Formula; Symmetry; Theory; Result
triclinic PdAg4Au5 intermetallic; P-1, #2; DFT-r2SCAN; "number of 4d electrons per palladium atom in filled states 9.5; occupied Pd 4d band center relative to the Fermi level -2.21 eV; number of 4d electrons per silver atom in filled states 9.9; occupied Ag 4d band center relative to the Fermi level -4.64 eV; number of 5d electrons per gold atom in filled states 9.8; occupied Au 5d band center relative to the Fermi level -4.31 eV"
orthorhombic ScZr3Ni2 intermetallic; Pmc2_1, #26; DFT-r2SCAN; "number of 3d electrons per scandium atom in filled states 1.8; occupied Sc 3d band center relative to the Fermi level -1.69 eV; number of 4d electrons per zirconium atom in filled states 3.2; occupied Zr 4d band center relative to the Fermi level -1.87 eV; number of 3d electrons per nickel atom in filled states 8.8; occupied Ni 3d band center relative to the Fermi level -2.49 eV"
orthorhombic titanium silicide Ti2Si3; Fmmm, #69; DFT-r2SCAN; "number of 3d electrons per titanium atom in filled states 3.1; occupied Ti 3d band center relative to the Fermi level -2.21 eV; number of 3p electrons per silicon atom in filled states 2.9; occupied Si 3p band center relative to the Fermi level -4.28 eV"
tetragonal strontium cobalt silicide SrCoSi; P4/nmm, #129; r2SCAN+rVV10; "number of 3d electrons per cobalt atom in filled states 8.1; occupied Co 3d band center relative to the Fermi level -1.96 eV; number of 3p electrons per silicon atom in filled states 3.3; occupied Si 3p band center relative to the Fermi level -2.96 eV"
monoclinic Fr8Br4Cl3; C2/m, #12; r2SCAN+rVV10; "number of 4p electrons per bromine atom in filled states 5.8; occupied Br 4p band center relative to the Fermi level -4.44 eV; number of 3p electrons per chlorine atom in filled states 5.8; occupied Cl 3p band center relative to the Fermi level -4.65 eV"
orthorhombic Pd6Ag5Bi intermetallic; Immm, #71; DFT-r2SCAN; "number of 6p electrons per bismuth atom in filled states 3.1; occupied Bi 6p band center relative to the Fermi level -4.43 eV"
monoclinic rubidium neptunium tin telluride Rb3NpSn2Te6; C2/m, #12; r2SCAN+rVV10; "number of 4p electrons per rubidium atom in filled states 6.0; occupied Rb 4p band center relative to the Fermi level -11.58 eV; number of 6d electrons per neptunium atom in filled states 2.4; number of 5f electrons per neptunium atom in filled states 4.0; occupied Np 5f band center relative to the Fermi level -1.21 eV; number of 5s electrons per tin atom in filled states 1.8"
tetragonal Zr4Ga5Al intermetallic; P4/m, #83; DFT-r2SCAN; "number of 4d electrons per zirconium atom in filled states 3.2; occupied Zr 4d band center relative to the Fermi level -1.90 eV; number of 4s electrons per gallium atom in filled states 1.1; occupied Ga 4s band center relative to the Fermi level -6.37 eV; number of 4p electrons per gallium atom in filled states 2.1; occupied Ga 4p band center relative to the Fermi level -2.87 eV"
orthorhombic chromium nitride CrN; Cmcm, #63; DFT-r2SCAN; "number of 3d electrons per chromium atom in filled states 4.4; occupied Cr 3d band center relative to the valence band maximum -2.61 eV; number of 2p electrons per nitrogen atom in filled states 4.2; occupied N 2p band center relative to the valence band maximum -4.23 eV"
orthorhombic Nb3AuGa2 intermetallic; Cmmm, #65; DFT-r2SCAN; "number of 4d electrons per niobium atom in filled states 4.3; occupied Nb 4d band center relative to the Fermi level -2.20 eV; number of 5d electrons per gold atom in filled states 9.4; occupied Au 5d band center relative to the Fermi level -5.44 eV; number of 4s electrons per gallium atom in filled states 1.1; occupied Ga 4s band center relative to the Fermi level -7.20 eV"
monoclinic chromium niobium oxide CrNb2O6; C2/m, #12; r2SCAN+U; "number of 3d electrons per chromium atom in filled states 4.3; occupied Cr 3d band center relative to the valence band maximum -1.69 eV; number of 4d electrons per niobium atom in filled states 2.6; occupied Nb 4d band center relative to the valence band maximum -6.01 eV; number of 2p electrons per oxygen atom in filled states 4.9; occupied O 2p band center relative to the valence band maximum -4.82 eV"
rhombohedral rubidium cerium plutonium sulfide Rb4CePu3S8; R-3m, #166; r2SCAN+rVV10; "number of 5f electrons per plutonium atom in filled states 5.3; occupied Pu 5f band center relative to the valence band maximum -1.08 eV; number of 3p electrons per sulfur atom in filled states 4.8; occupied S 3p band center relative to the valence band maximum -3.17 eV"